DFT results

## NiGe/CdTe(001)
r2SCAN with HSE06 band edges results
remark: this method failed a lab check: a barrier's change between two contacts on one III–V crystal; this method failed a lab check: a barrier's change between two nitrides or other such compounds on Si or Ge
Ec − EF at the interface: 0.540 eV
EF − Ev at the interface: 0.703 eV